DFT results

| Formula | Case | Method | Remark | Result |
|---|---|---|---|---|
| InGaZnO<sub>4</sub> in a low-density amorphous state at 4.75 g/cm³ | O atom (bonded to 1 In, 1 Ga and 1 Zn; to 1 In, 2 Ga and 1 Zn without the defect; 2.42 Å from the defect) at an O vacancy (charge +2; the missing O was bonded to 2 In and 1 Zn; nearest metals Zn at 2.4 Å, Zn at 2.8 Å, In at 2.9 Å, Ga at 3.9 Å and Zn at 4.0 Å) | HSE06 on r2SCAN geometries | such values missed their lab check; a learned potential made the glass; includes a lasting rearrangement of the glass; the sign means little, as η is near 1 | ¹⁷O quadrupole coupling constant (C_Q) 5.63 MHz |
| amorphous phase of In-Ga-Zn-O with 1:1:4 cation stoichiometry | O atom (bonded to 1 In, 1 Ga and 1 Zn; 2.77 Å from the defect) at interstitial H (charge -1; as a hydroxyl; nearest metals Zn at 2.3 Å, In at 2.6 Å, Ga at 2.7 Å, In at 2.8 Å and Ga at 2.8 Å) | r²SCAN | such values missed their lab check; a learned potential made the glass; it may ionize in a larger cell; metals trap two of the electrons, and in HSE06 such forms are almost never as stable as charge +1 | ¹⁷O quadrupole coupling constant (C_Q) 4.61 MHz; asymmetry parameter η of the electric field gradient tensor 0.52 |
| amorphous In-Zn-O with In:Zn = 1:1 | O atom (of a hydroxyl; neighbours Zn at 1.96 Å (which has 4 O), Zn at 2.03 Å (5 O), Zn at 2.04 Å (4 O); H at 1.031 Å; 1.03 Å from the defect) at interstitial H (charge -1; as a hydroxyl; nearest metals Zn at 2.5 Å, Zn at 2.6 Å, Zn at 2.7 Å, In at 2.8 Å and Zn at 3.0 Å) | r²SCAN | such values missed their lab check; a learned potential made the glass; it may ionize in a larger cell; metals trap two of the electrons, and in HSE06 such forms are almost never as stable as charge +1; includes a lasting rearrangement of the glass | ¹⁷O quadrupole coupling constant (C_Q) -2.87 MHz; asymmetry parameter η of the electric field gradient tensor 0.48 |
| amorphous phase of In-Ga-Zn-O with 2:1:1 cation stoichiometry | O atom (bonded to 2 Ga and 1 Zn; 2.34 Å from the defect) at an O vacancy (charge +2; the missing O was bonded to 2 In and 2 Zn; nearest metals Zn at 1.8 Å, Zn at 2.1 Å, In at 2.3 Å, In at 2.7 Å and Ga at 3.3 Å) | HSE06 on r2SCAN geometries | such values missed their lab check; a learned potential made the glass; includes a lasting rearrangement of the glass | ¹⁷O quadrupole coupling constant (C_Q) 5.69 MHz |
| amorphous In-Ga-Zn oxide (In:Ga:Zn = 1:1:2) | O atom (bonded to 1 In, 1 Ga and 1 Zn; 2.61 Å from the defect) at interstitial H (charge +1; as a hydroxyl; nearest metals Zn at 2.5 Å, Zn at 2.6 Å, In at 2.7 Å, In at 2.8 Å and Ga at 2.9 Å) | HSE06 on r2SCAN geometries | such values missed their lab check; a learned potential made the glass; includes a lasting rearrangement of the glass | ¹⁷O quadrupole coupling constant (C_Q) 5.81 MHz |
| amorphous In-Zn-O with In:Zn = 5:1 | O atom (bonded to 3 In and 1 Zn; 1.85 Å from the defect) at interstitial H (charge +1; as a hydroxyl; nearest metals In at 2.4 Å, Zn at 2.5 Å, In at 2.6 Å, Zn at 2.9 Å and In at 3.2 Å) | r²SCAN | such values missed their lab check; a learned potential made the glass | ¹⁷O quadrupole coupling constant (C_Q) 1.64 MHz; asymmetry parameter η of the electric field gradient tensor 0.70 |
| amorphous In-Ga-Zn oxide (In:Ga:Zn = 2:2:1) | O atom (bonded to 2 In and 1 Ga; 3.40 Å from the defect) at interstitial H (charge -1; as H on metal; nearest metals In at 1.8 Å, In at 2.1 Å, Ga at 3.3 Å, Zn at 3.4 Å and In at 3.6 Å) | LAK on r2SCAN geometries | such values missed their lab check; a learned potential made the glass; usually not the lowest form at this charge | ¹⁷O quadrupole coupling constant (C_Q) 5.22 MHz |
| amorphous phase of In-Ga-Zn-O with 4:1:1 cation stoichiometry | O atom (bonded to 3 In and 1 Zn at 2.07 to 2.25 Å), defect-free, quenched sample 2 | HSE06 on r2SCAN geometries | such values missed their lab check; a learned potential made the glass; the sign means little, as η is near 1 | ¹⁷O quadrupole coupling constant (C_Q) 2.74 MHz |
| amorphous In-Ga-O with In:Ga = 1:2 | O atom (bonded to 3 In and 1 Ga at 2.03 to 2.26 Å), defect-free, quenched sample 2 | r²SCAN | such values missed their lab check; a learned potential made the glass | ¹⁷O quadrupole coupling constant (C_Q) 2.16 MHz; asymmetry parameter η of the electric field gradient tensor 0.65 |
| amorphous phase of In-Ga-Zn-O with 1:3:6 cation stoichiometry | O atom (bonded to 1 Ga and 3 Zn; 3.83 Å from the defect) at interstitial H (charge -1; as a hydroxyl; nearest metals Zn at 2.4 Å, Zn at 2.4 Å, Zn at 2.6 Å, Ga at 2.7 Å and Ga at 2.8 Å) | HSE06 on r2SCAN geometries | such values missed their lab check; a learned potential made the glass; metals trap two of the electrons, and in HSE06 such forms are almost never as stable as charge +1; includes a lasting rearrangement of the glass | ¹⁷O quadrupole coupling constant (C_Q) 2.36 MHz |
| amorphous phase of In-Ga-Zn-O with 5:1:3 cation stoichiometry | O atom (bonded to 1 In and 2 Ga; 3.49 Å from the defect) at an O vacancy holding two H (charge +2; as one H on metal and a hydroxyl; the missing O was bonded to 3 In and 1 Ga; nearest metals Ga at 1.8 Å, In at 2.3 Å, In at 2.3 Å, In at 2.3 Å and In at 3.5 Å) | HSE06 on r2SCAN geometries | such values missed their lab check; a learned potential made the glass | ¹⁷O quadrupole coupling constant (C_Q) -4.98 MHz |
| amorphous phase of In-Ga-Zn-O with 5:1:6 cation stoichiometry | O atom (bonded to 2 In and 3 Zn; 3.75 Å from the defect) at interstitial H (charge -1; as a hydroxyl; nearest metals Zn at 2.1 Å, In at 2.4 Å, Zn at 2.5 Å, Zn at 2.6 Å and Zn at 2.9 Å) | LAK on r2SCAN geometries | such values missed their lab check; a learned potential made the glass; the structure isn't a minimum in HSE06; it may ionize in a larger cell; metals trap two of the electrons, and in HSE06 such forms are almost never as stable as charge +1; includes a lasting rearrangement of the glass | ¹⁷O quadrupole coupling constant (C_Q) -1.12 MHz |
| amorphous In-Ga-Zn oxide (In:Ga:Zn = 1:2:1) | O atom (bonded to 2 Ga and 1 Zn at 1.80 to 2.02 Å), defect-free, quenched sample 3 | LAK on r2SCAN geometries | such values missed their lab check; a learned potential made the glass | ¹⁷O quadrupole coupling constant (C_Q) 4.64 MHz |
| amorphous In-Ga-O with In:Ga = 3:1 | O atom (neighbours In at 2.09 Å (which has 5 O), In at 2.11 Å (6 O), In at 2.20 Å (6 O); 2.98 Å from the defect) at an O vacancy holding one H (charge -1; as H on metal; the missing O was bonded to 3 In and 1 Ga; nearest metals In at 2.1 Å, Ga at 2.2 Å, In at 2.5 Å, In at 2.7 Å and In at 3.7 Å) | HSE06 on r2SCAN geometries | such values missed their lab check; a learned potential made the glass; it may ionize in a larger cell; metals trap two of the electrons, and in HSE06 such forms are almost never as stable as charge +1 | ¹⁷O quadrupole coupling constant (C_Q) 6.00 MHz; asymmetry parameter η of the electric field gradient tensor 0.35 |
| amorphous phase of In-Ga-Zn-O with 3:1:2 cation stoichiometry | O atom (of a hydroxyl; neighbours In at 2.11 Å (which has 5 O), In at 2.14 Å (6 O); H at 0.988 Å; 0.99 Å from the defect) at interstitial H (charge +1; as a hydroxyl; nearest metals In at 2.4 Å, In at 2.6 Å, In at 2.8 Å, In at 2.9 Å and In at 3.4 Å) | LAK on r2SCAN geometries | such values missed their lab check; a learned potential made the glass; the sign means little, as η is near 1 | ¹⁷O quadrupole coupling constant (C_Q) -4.68 MHz; asymmetry parameter η of the electric field gradient tensor 0.67 |
| amorphous phase of In-Ga-Zn-O with 3:1:1 cation stoichiometry | O atom (bonded to 4 In; 3.49 Å from the defect) at an O vacancy holding one H (charge -1; as H on metal; the missing O was bonded to 3 In and 1 Ga; nearest metals Ga at 1.4 Å, In at 2.0 Å, In at 2.5 Å, In at 3.6 Å and Ga at 3.9 Å) | HSE06 on r2SCAN geometries | such values missed their lab check; a learned potential made the glass; metals trap two of the electrons, and in HSE06 such forms are almost never as stable as charge +1 | ¹⁷O quadrupole coupling constant (C_Q) -3.24 MHz |
| amorphous In-Ga-O with In:Ga = 2:1 | O atom (bonded to 1 In and 2 Ga at 1.92 to 2.13 Å), defect-free, quenched sample 2 | HSE06 on r2SCAN geometries | such values missed their lab check; a learned potential made the glass | ¹⁷O quadrupole coupling constant (C_Q) -3.58 MHz |
| amorphous In-Zn-O with In:Zn = 1:2 | O atom (bonded to 3 In and 1 Zn at 1.98 to 2.15 Å), defect-free, quenched sample 1 | HSE06 on r2SCAN geometries | such values missed their lab check; a learned potential made the glass | ¹⁷O quadrupole coupling constant (C_Q) 1.79 MHz |
| amorphous Ga2O3 | O atom (bonded to 3 Ga; 2.51 Å from the defect) at an O vacancy (charge +2; the missing O was bonded to 4 Ga; nearest metals Ga at 2.1 Å, Ga at 2.2 Å, Ga at 2.3 Å, Ga at 2.4 Å and Ga at 3.3 Å) | r²SCAN | such values missed their lab check; a learned potential made the glass | ¹⁷O quadrupole coupling constant (C_Q) 5.83 MHz; asymmetry parameter η of the electric field gradient tensor 0.41 |